Computed values

TASK predicts that an O vacancy with 2 N in place of 2 O beside it near the interface of amorphous HfO2 on amorphous In2O3 (2.0 Å into the amorphous HfO2 from interface 1) (remark: one site in one model; includes a wider rearrangement of the stack; the same calculation in HSE06 missed its lab check) has a thermodynamic charge-state transition energy (+3/+2) measured from the valence band top of amorphous In2O3 of 1.17 eV.